First-principles data

bare amorphous InGaZnO4, Mo atom (bonded to 6 C) of intact adsorbed Mo(CO)6, coverage 0.86 per nm²; HSE06 ΔSCF on r2SCAN+rVV10 geometries (remark: not checked against measurements; one small patch, and a learned potential made the glass; less sure for a transition metal in a compound); core-level Mo 3d5/2 binding-energy shift (relative to Mo bonded to 6 C in gaseous hexacarbonylmolybdenum) -0.11 eV